First-principles data

According to PBEsol, wurtzite GaN with Lu on 8.33% of the cation sites ((0001) film at +2% biaxial strain, one quasi-random Ga44Lu4N48 cell) (remark: not checked against measurements) has a static k value perpendicular to the c-axis at fixed strain of 11.06 and a static dielectric constant along c at fixed strain of 12.35.
According to HSE06, NiSb2 [Pnnm] (r2SCAN structure, axes c < a < b) has a specific Sharvin conductance, (001) plane of 0.534 ×10¹⁵ S/m², a specific Sharvin conductance, (100) plane of 0.493 ×10¹⁵ S/m², a specific Sharvin conductance, (010) plane of 0.458 ×10¹⁵ S/m², a specific Sharvin conductance, (110) plane of 0.490 ×10¹⁵ S/m², a specific Sharvin conductance, (101) plane of 0.544 ×10¹⁵ S/m² and a specific Sharvin conductance, (011) plane of 0.517 ×10¹⁵ S/m².
At the r2SCAN+rVV10 level, tetragonal (P42/nmc) ZrO2 with Ce on 6.25% of the cation sites (clamped to the polar phase's (111) plane at -1% biaxial strain, in its own lowest orientation, one quasi-random Zr30Ce2O64 cell) shows an effective CN of Ce of 7.6, a mean bond length at Ce sites of 2.290 Å, an effective CN of Zr of 6.7, a mean bond length at Zr sites of 2.156 Å, an effective CN of O of 3.4 and a mean bond length at O sites of 2.164 Å.
According to r2SCAN+rVV10, P21/c-phase HfO2 with 6.25% of the cation sites taken by Al and 3.12% of the anion sites taken by F (stress-free, one quasi-random Hf30Al2O62F2 cell) has a unit-cell angle β of 99.0 ° and a V/N_cation of 34.05 Å3.
At the r2SCAN+rVV10 level, butylphosphonic acid adsorbed on amorphous WO3 with 4.1 OH per nm² (a model of tungsten's native oxide) (1.46 nm² cell) (remark: not checked against measurements; one patch of a glass that a learned potential made) shows an adsorption energy for molecular (undissociated) adsorption, negative if favorable of -1.66 eV.
At the LAK on r2SCAN geometries level, a Zn atom (bonded to 4 O at 1.95 to 2.00 Å) (the higher in coupling of 2 such) in amorphous oxide of In and Zn in the atomic ratio 1:2 (defect-free, quenched sample 1) (remark: such values missed their lab check; a learned potential made the glass; the sign means little, as η is near 1) shows a QCC C_Q for Zn-67 of 10.9 MHz.
At the transition-state theory on r2SCAN+rVV10 level, bis(ethylcyclopentadienyl)ruthenium adsorbed on a full inhibitor layer of acetic acid (bound by AcOH + NH2* → C2H3O2* + NH3; 4.3 per nm²) on a-Si3N4 with 4.3 NH2/nm² and 4.3 NH/nm² (1.16 nm² cell) (remark: not checked against measurements; one patch of a glass that a learned potential made; the slab has a lower form; with estimated vibrations) shows an Arrhenius activation energy for molecular desorption (250 °C) of 0.74 eV, a log10 of the frequency factor for molecular desorption in s⁻¹ at 250 °C of 18.2, a 150 °C rate constant for desorption as the intact molecule, as log10(k/s⁻¹) of 9.4, a 250 °C rate constant for desorption as the intact molecule, as log10(k/s⁻¹) of 11.1 and a 350 °C rate constant for desorption as the intact molecule, as log10(k/s⁻¹) of 12.2.
According to HSE06 on r2SCAN geometries, an ordered alloy with Mn substituting for 1 of 8 Al atoms in AlN [P63mc] (wurtzite structure, neutral Al7MnN8 cell of symmetry P3m1, in tension along [0001], other stresses relaxed) (remark: on a coarse k-mesh that may miss the band edges) has a band gap at the r2SCAN peak stress (highest occupied to lowest unoccupied level, zero if the solute adds carriers) of 0.00 eV.
According to rev-vdW-DF2, the reaction Ru(CH2CHCHCH2)(PhEt)* + O* → Ru(CH2CHCHCH2)* + cyclo[C(CH2CH3)CH(O)CHCHCHCH]* on Ru(10-15) (PhEt: ethylbenzene) (remark: this method puts whole depositions too far uphill) has a surface reaction energy ΔE, each adsorbate in its own cell of -0.15 eV.
According to r2SCAN, the Mn-doped Σ17(410)[001] symmetric tilt grain boundary in fcc Cu (one solute atom per 0.79 nm²) (remark: only its sign was checked against measurements) has a Rice-Wang change in cleavage work per impurity atom (negative when embrittling), impurity at its minimum-energy site on either cleaved surface of 0.38 eV and a ΔW_sep (solute at its lowest-energy fracture-surface site) of 0.08 J/m2.
At the transition-state theory on r2SCAN+rVV10 level, the reaction C4H11Si* + H* → C4H10 + H2Si* at a full inhibitor layer of butylsilane (bound by SiH3(nBu) + H* → SiC4H11* + H2; 2.7 per nm²) on amorphous Al2O3 with 7.2 OH per nm² (1.11 nm² cell) (remark: this method missed its lab check on layers' densities and losses; one patch of a glass that a learned potential made; the slab has a lower form; with estimated vibrations) shows a forward Arrhenius parameter lg(A/s⁻¹) at 250 °C of 13.0 and a log10 of the forward rate coefficient in s⁻¹ at 250 °C of -3.3.
According to harmonic transition-state theory on r2SCAN+rVV10//rev-vdW-DF2, the reaction SiF2I2* → SiFI2* + F* on Co/Si-terminated CoSi(100) (remark: the same calculation in rev-vdW-DF2 missed its lab check on barriers; only an estimate, as no saddle converged; the slab's lower magnetic state isn't used) has a log10(kf/s⁻¹) at 200 °C of 3.6, a log10(kf/s⁻¹) at 300 °C of 5.3, a log10(kf/s⁻¹) at 400 °C of 6.4, a log10 of the backward rate constant in site⁻¹ s⁻¹ at 300 °C and unit coverages of -4.5 and a log10 of the fraction of gas-phase collisions with the surface that lead to reaction at 300 °C of -0.3.
According to ωB97X-D3(BJ), gaseous InI3 (name: indium triiodide) has an In(center)–I(ligand) distance of 2.595 Å and a θ(I–In–I) of 120 °.
According to scalar-relativistic MP2, an isolated pair of neutral Se and Au atoms (lowest electronic state found, head-on collision, by centre-of-mass energy) (remark: not checked against measurements) has a distance of closest approach r0 at E = 1 eV of 1.835 Å, a distance of closest approach r0 at E = 3 eV of 1.757 Å, a distance of closest approach r0 at E = 10 eV of 1.607 Å, a distance of closest approach r0 at E = 30 eV of 1.411 Å, a distance of closest approach r0 at E = 100 eV of 1.164 Å and a distance of closest approach r0 at E = 300 eV of 0.935 Å.
At the r2SCAN level, an O atom (bonded to 4 Zn; 2.87 Å from the defect) at an O vacancy (charge 0; the missing O was bonded to 4 Zn; nearest metals Zn at 1.5 Å, Zn at 1.7 Å, Zn at 2.0 Å, Zn at 2.1 Å and Zn at 2.8 Å) in amorphous oxide of Ga and Zn in the atomic ratio 1:5 (remark: such values missed their lab check; a learned potential made the glass) shows an oxygen-17 quadrupolar coupling C_Q of 1.76 MHz and an asymmetry parameter of the nuclear quadrupole interaction of 0.84.
At the transition-state theory on CCSD(T)//PBE0-D3(BJ) with Lindemann falloff level, the gas-phase reaction MoO2(acac)2 → MoO2(CH3C(O)CHC(CH2)O) + Hacac (Hacac: acetylacetone (enol), acac: acetylacetonate) (remark: the same calculation in ωB97M-V missed its lab check on main-group rates; the saddle lies below the separated products) shows a log10 k (s⁻¹) at 300 °C in 100 Pa N2 of -4.4.
At the HSE06 level, a Co_i center in monoclinic HfO2 (charge +2, spin 1/2, about Ci symmetry, nucleus: Co with 4 O at 1.87 to 1.89 Å and 2 Hf at 2.53 Å, part of the defect and with the most spin) (remark: not checked against measurements) shows a ⁵⁹Co nuclear quadrupole coupling constant of 67.4 MHz and a nuclear quadrupole coupling asymmetry η of 0.26.
At the r2SCAN level, Al on Si's site in a stack of amorphous SiO2 between Ru(0001) electrodes with 1.1 more O per nm² (2.6 Å from the electrode's outer plane at interface 1, at a site bonded to 4 O, 10.5×10¹³ per cm²) (remark: one site in one model) shows a defect-to-electrode electron transfer (Bader charge analysis) of -0.46, a nearest-neighbour distance of the Al atom (Al–O) of 1.7 Å and a charge state of the Al atom by Bader charge partitioning of 2.59 e.
According to rev-vdW-DF2, the reaction Ti(N(CH3)2)3* → Ti(N(CH3)2)2* + N(CH3)2* on Si-terminated TiSi(210) (axes b < c < a) (remark: this method missed its lab check) has an Ea from the adsorbed reactant of 0.94 eV.
At the r2SCAN level, a Zn atom (bonded to 5 O; 3.47 Å from the defect) at interstitial H (charge -1; as H on metal; nearest metals Zn at 1.8 Å, In at 1.9 Å, Zn at 2.5 Å, Ga at 2.8 Å and In at 3.1 Å) in low-density a-InGaZnO4 (ρ = 5.53 g/cm³) (remark: not checked against measurements; a learned potential made the glass; usually not the lowest form at this charge; without the cell's charged background, about 0.2 eV higher per unit of positive charge; with the core hole its sign may differ) shows an initial-state zinc 1s core-electron binding energy minus its mean value in the film without defects of -0.12 eV and a ΔEB(Zn 1s, initial state) with respect to the same site in the defect-free cell of -0.07 eV.
At the r2SCAN with HSE06 band edges level, W on Cd's site in zinc-blende CdS [F-43m] (remark: spin-orbit coupling matters here, and is left out; less sure for a partly filled d or f shell) shows a (2+/+) level relative to the valence band maximum of 1.82 eV and a (2+/+) level's depth below the conduction band minimum of 0.29 eV.
At the ωB97M-V//ωB97X-D3(BJ) level, the gas-phase dissociation AlBr3(NHMe2)⁻ → AlBr2(NHMe2)⁻ + Br (remark: not checked against measurements) shows a 0 K dissociation energy of 2.97 eV.
According to PBEsol ΔSCF on r2SCAN+rVV10 geometries, a C atom (bonded to H and 2 C, and to 2 Mo of the surface; one of 4 alike) of intact adsorbed Ru(EtCp)2 on bare (110)-oriented molybdenum surface (coverage 0.89 per nm²) (remark: not checked against measurements; partly dissociated, with a bond stretched by over 18%) has a ΔEB(C 1s) after adding the work function Φ of the adsorbate-free surface, relative to C bound to H, 2 C and Ru in gaseous (EtCp)2Ru (1.43, 1.43 and 2.18 Å from its non-H neighbors) of -0.80 eV.
According to DD-PBE0 on HSE06 geometries, a Ti_Si center in 4H-SiC (4H polytype, charge -1, spin 1/2, on the quasi-cubic site of Si, about C1 symmetry, nucleus: Si with 4 C at 1.83 to 1.90 Å, 3.15 Å from the atom with the most spin) (remark: not fully relaxed; sensitive to the k-mesh) has a Voronoi atomic spin population ρ of 0.010 electrons.
At the r2SCAN-D4//ωB97X-D3(BJ) level, the appearance of F⁺ from gaseous SiF2I2 under electron impact (co-products: SiFI2 + 2 e⁻) (remark: not checked against measurements) shows a thermodynamic threshold (T = 0 K) of 23.80 eV.
According to PBE0-D3(BJ)/SMD//B3LYP-D4 with no outer waters, the equilibrium in water between reactants [VO2(OH)2]⁻ + C2H2O4 and products [VO2(C2O4)(H2O)]⁻ + H2O (ligand, in any protonation state: oxalate) (remark: not checked against measurements, and ωB97M-V/SMD's mean absolute error on binding constants is 8.1 log units) has a base-10 logarithm of the equilibrium constant at 25 °C of 6.9.
According to PBEsol, anatase TiO2 co-doped with 1 Y and 1 Ta on Ti sites per 16 formula units (lowest arrangement found, stress-free, space group P1, the ideal anatase cell's axes a ≤ b, single domain at 0 K and fixed strain) (remark: the same calculation in r2SCAN+rVV10 missed its lab check; the cell is polar, so this may be a frozen ferroelectric's response) has a directionally averaged static relative permittivity εr of 50.6, a static κ along the a axis of 59.1, a zero-frequency dielectric constant for E ∥ b of 63.9 and a c-axis static dielectric constant of 28.7.
According to rev-vdW-DF2, the reaction SiClOCH(CH2N(CH3)2)(CH3)* → SiOCH(CH2N(CH3)2)(CH3)* + Cl* on Ni/Si-terminated NiSi(010) (axes b < a < c) (remark: not checked against measurements) has a surface reaction energy ΔE, each adsorbate in its own cell of -0.17 eV.
At the PBE0-D3(BJ)//ωB97X-D3(BJ) level, the capture of a free electron by vapor-phase RhI(CO)3 with dissociation to RhI(CO)2⁻ + CO (remark: not checked against measurements) shows a thermodynamic threshold (T = 0 K) of -0.88 eV.
At the r2SCAN+rVV10 level, a free-standing ZrO2 slab (parent phase: monoclinic P21/c, orientation: (-111), cation layers: 3) (with 4 × (O replaced by 2 F) on each face per 44 Å² cell) (remark: the same calculation in HSE06 missed its lab check; the k-mesh can miss a band edge) shows an ionisation energy from the bulk band edge (mean of both faces) of 9.68 eV.
According to r2SCAN, polar orthorhombic (Pca21) Hf0.5Zr0.5O2 with Ge on 6.25% of the cation sites ((001) film at +1% biaxial strain, one quasi-random Hf15Zr15Ge2O64 cell, uniform polarization reversal with the polar and spacer layers swapping roles) (remark: not checked against measurements) has a polarisation switching barrier of 3.6 meV per formula unit, a ΔE(reversed − initial), same dopant site occupancy of -0.4 meV per formula unit and a half of the polarisation reversal 2P_s along the c-axis of 36.5 μC cm⁻².
At the rev-vdW-DF2 level, SiHOH adspecies on the Si termination of Mo3Si(110) (remark: this method missed its lab check; some starts fell apart, so it may be short-lived) shows a formation energy E_f with respect to gaseous H2O, SiH4 and H2 of -1.74 eV.